First-principles data

When ScHf₂Si₂ in P4/mbm, no. 127 is calculated with r2SCAN, the site moments (Sc) is 0.16 μB and the site moments (Hf) is 0.09 μB.